First-principles data

## lead metatantalate [No. 123]
r2SCAN results
crystal density: 8.86 g/cm^3
E_compound − E_competing phases: 35 meV per atom
atomisation energy per atom: 6.71 eV per atom

## Cs₂AuBrCl₆ [No. 12]
r2SCAN+rVV10 results
volume: 33 A^3/atom

## KTcCuH₉ [No. 38]
r2SCAN results
partial charge on hydrogen from Bader analysis: -0.25 e

## RbFePdF₆ [No. 131]
r2SCAN+U results
volume: 16 A^3/atom

## AgZnSi₃As₅ [No. 1]
r2SCAN results
crystal density: 4.79 g/cm^3
E_compound − E_competing phases: 52 meV per atom
atomisation energy per atom: 3.39 eV per atom

## CoNiB₂ [No. 109]
PBE results
volume: 8 A^3/atom

## Ba2TiTaO6 [Fm-3m]
r2SCAN results
remark: the magnetic order is undecided
magnetic moment: 0.0 μ_B/atom

## cubic potassium hexafluorochromate(IV)
r2SCAN+U fit to orders results
spin-wave bandwidth (total-energy mapping method): 1 meV
Weiss constant from a fit to ordered spin states: 1 K
spin wave stiffness coefficient from exchange constants fitted to spin configurations: 2 meV Å²